Calculated properties

monoclinic hafnium oxide in P2_1/c, defect pair of a tin-on-hafnium substitution and a zirconium-on-hafnium substitution, charge -1, spin 1/2, about C1 symmetry, nucleus: O with 3 Hf at 2.11 to 2.20 Å and 1 Sn at 2.36 Å, 2.36 Å from the atom with the most spin | HSE06 (remark: this charge is never the stable one) | Fermi contact hyperfine coupling a_iso of ¹⁷O: -50.9 MHz | A_dip(¹⁷O) (A∥ = A_iso + 2A_dip): -7.48 MHz | ¹⁷O NQCC: -0.71 MHz | ηQ: 0.77 | net unpaired spin inside the atomic Voronoi polyhedron: 0.062 electrons | local s-channel spin population (PAW-sphere projection): 0.006 electrons
anatase TiO2 in I41/amd, N on O's site next to N on O's site, charge +1, spin 1/2, about Cs symmetry, nucleus: O with 3 Ti at 1.84 to 1.95 Å, 2.63 Å from the atom with the most spin | DD-PBE0 on HSE06 geometries (remark: this charge is never the stable one) | Fermi contact hyperfine coupling a_iso of ¹⁷O: -0.31 MHz | A_dip(¹⁷O) (A∥ = A_iso + 2A_dip): -1.34 MHz | ¹⁷O NQCC: -0.96 MHz | net unpaired spin inside the atomic Voronoi polyhedron: 0.008 electrons
zircon (ZrSiO4), defect pair of a nitrogen-on-oxygen substitution and a phosphorus-on-silicon substitution, charge +1, spin 1/2, about Cs symmetry, nucleus: O with 1 P at 1.54 Å and 2 Zr at 2.24 to 2.37 Å, 2.65 Å from the atom with the most spin, mean of 2 alike | DD-PBE0 on HSE06 geometries | Fermi contact hyperfine coupling a_iso of ¹⁷O: -3.10 MHz | A_dip(¹⁷O) (A∥ = A_iso + 2A_dip): -5.37 MHz | ¹⁷O NQCC: -5.34 MHz | net unpaired spin inside the atomic Voronoi polyhedron: 0.027 electrons
rock salt magnesium oxide, defect pair of a titanium-on-magnesium substitution and the oxygen vacancy, charge +1, spin 1/2, about C2v symmetry, nucleus: O with 1 Ti at 2.01 Å and 5 Mg at 2.14 to 2.22 Å, 2.01 Å from the atom with the most spin, mean of 2 alike | PBEsol on HSE06 geometries | Fermi contact hyperfine coupling a_iso of ¹⁷O: 2.58 MHz | A_dip(¹⁷O) (A∥ = A_iso + 2A_dip): -0.56 MHz | ¹⁷O NQCC: -0.46 MHz | net unpaired spin inside the atomic Voronoi polyhedron: -0.006 electrons
monoclinic ZrO2 in P21/c, Ge on Zr's site next to Ti on Zr's site, charge +1, spin 1/2, about C1 symmetry, nucleus: O with 1 Ti at 1.91 Å and 2 Zr at 2.11 to 2.14 Å, 2.57 Å from the atom with the most spin | PBEsol on HSE06 geometries (remark: a lower, rearranged state exists) | Fermi contact hyperfine coupling a_iso of ¹⁷O: -2.97 MHz | A_dip(¹⁷O) (A∥ = A_iso + 2A_dip): -4.09 MHz | ¹⁷O NQCC: -1.24 MHz | net unpaired spin inside the atomic Voronoi polyhedron: 0.024 electrons
HZO (HfZrO4) in Pc, tungsten-on-hafnium substitution, polar orthorhombic phase, Hf and Zr in alternate (001) planes, charge -1, spin 3/2, about C1 symmetry, nucleus: O with 2 Zr at 2.01 to 2.14 Å and 1 W at 2.06 Å, 2.06 Å from the atom with the most spin | r2SCAN on HSE06 geometries (remark: in a test radical the isotropic part was over 25% off the all-electron value) | Fermi contact hyperfine coupling a_iso of ¹⁷O: -4.88 MHz | A_dip(¹⁷O) (A∥ = A_iso + 2A_dip): 1.82 MHz
sapphire (alumina), technetium-on-aluminum substitution, charge +2, spin 1, about C1 symmetry, nucleus: O with 3 Al at 1.88 to 2.04 Å and 1 Tc at 1.93 Å, 1.93 Å from the atom with the most spin | PBEsol on HSE06 geometries | Fermi contact hyperfine coupling a_iso of ¹⁷O: -1.17 MHz | A_dip(¹⁷O) (A∥ = A_iso + 2A_dip): 5.35 MHz | ¹⁷O NQCC: -2.53 MHz | net unpaired spin inside the atomic Voronoi polyhedron: 0.139 electrons
hexagonal La2O3 in P-3m1, N on O's site next to Zr on La's site, charge +3, spin 1/2, on the O site with 4 La at a mean 2.39 Å, about C1 symmetry, nucleus: O with 1 Zr at 2.14 Å and 4 La at 2.70 to 2.94 Å, 2.73 Å from the atom with the most spin | HSE06 | Fermi contact hyperfine coupling a_iso of ¹⁷O: -7.16 MHz | A_dip(¹⁷O) (A∥ = A_iso + 2A_dip): -4.04 MHz | ¹⁷O NQCC: 1.22 MHz | ηQ: 0.70 | net unpaired spin inside the atomic Voronoi polyhedron: 0.022 electrons | local s-channel spin population (PAW-sphere projection): 0.001 electrons